We ran r2SCAN+rVV10 on an AgTi<sub>2</sub>NbS<sub>6</sub>(0001) slab in No. 148 and found that its work function is 4.11 eV.
We ran r²SCAN on the (116) surface of SrPd2As2 in I4/mmm and found that its work function is 3.64 eV.
We ran r²SCAN on the (211) surface of WAl12 in Im-3 and found that its work function is 4.23 eV.
We ran r²SCAN on an AcGaSi(101) slab in No. 63 and found that its work function is 3.58 eV.
When the (111) surface of ZrW2 in Fd-3m is calculated with GGA-PBE, the work function is 3.10 eV.
When a La<sub>2</sub>RuPdGe<sub>2</sub>(001) slab in No. 59 is calculated with r2SCAN+rVV10, the work function is 2.60 eV.
We ran GGA-PBE on a ThGa(110) slab in No. 62 and found that its work function is 3.52 eV.
When the (110) surface of ReP2 in C2/m is calculated with r²SCAN, the work function is 5.02 eV.
We ran GGA-PBE on a B2 LaTl(111) slab and found that its work function is 3.30 eV.
When an Er<sub>2</sub>Pt(311) slab in No. 225 is calculated with r²SCAN, the work function is 3.01 eV.
When a LiAlGe(001) slab in No. 129 is calculated with r²SCAN, the work function is 2.93 eV.
We ran r²SCAN on a La<sub>2</sub>Ru<sub>2</sub>Al(001) slab in No. 71 and found that its work function is 2.29 eV.
When an Yb<sub>2</sub>Pd<sub>2</sub>Cd(100) slab in No. 127 is calculated with r²SCAN, the work function is 3.62 eV.
When the (001) surface of RbPt2Ge2 in Fmmm is calculated with GGA-PBE, the work function is 1.38 eV.
We ran r²SCAN on a TiRhAs(112) slab in No. 62 and found that its work function is 4.45 eV.
When a Na<sub>2</sub>Ti<sub>8</sub>Os<sub>5</sub>Rh<sub>4</sub>(001) slab in No. 139 is calculated with r2SCAN+rVV10, the work function is 2.39 eV.